Simulation summary

## monoclinic SrTiP2O8 (C2/c, no. 15), at 600 K
DFT-r2SCAN results
wavenumber below which vibrational modes carry 50% of the heat current: 70 cm^-1
wavenumber below which vibrational modes carry 90% of the heat current: 490 cm^-1

## monoclinic AuAgBaGeSe4 (C2, no. 5), at 300 K
r2SCAN+rVV10 results
wavenumber below which vibrational modes carry 50% of the heat current: 24 cm^-1
wavenumber below which vibrational modes carry 90% of the heat current: 72 cm^-1

## monoclinic Co3LaO6 (C2/m, no. 12), at 600 K
r2SCAN+U results
wavenumber below which vibrational modes carry 50% of the heat current: 210 cm^-1
wavenumber below which vibrational modes carry 90% of the heat current: 352 cm^-1

## double perovskite WCoBa2O6, at 300 K
r2SCAN+U results
wavenumber below which vibrational modes carry 50% of the heat current: 73 cm^-1
wavenumber below which vibrational modes carry 90% of the heat current: 339 cm^-1